r2SCAN meta-GGA run on glassy InGaZnO4, Ga atom (with a share of the trapped electrons; neighbours O at 1.90, 1.90 and 1.91 Å; nearest metal Zn at 2.49 Å; 1.42 Å from the defect) at an O vacancy (charge 0; the missing O was bonded to 2 Ga and 2 Zn; nearest metals Ga at 1.4 Å, Zn at 1.6 Å, Zn at 2.3 Å, Ga at 2.4 Å and Zn at 3.5 Å) (remark: such values missed their lab check; a learned potential made the glass) finished: ⁷¹Ga quadrupole coupling constant (C_Q) = -15.6 MHz, asymmetry parameter η of the electric field gradient tensor = 0.78
LAK on r²SCAN geometries run on amorphous indium gallium zinc oxide with an atomic ratio of In:Ga:Zn = 2:1:2, Ga atom (bonded to 4 O and 1 H; to 4 O without the defect; 2.12 Å from the defect) at interstitial H (charge -1; as H on metal; nearest metals Ga at 1.6 Å, Ga at 2.1 Å, Zn at 2.9 Å, Ga at 3.2 Å and Ga at 3.2 Å) (remark: such values missed their lab check; a learned potential made the glass; usually not the lowest form at this charge) finished: ⁷¹Ga quadrupole coupling constant (C_Q) = -15.7 MHz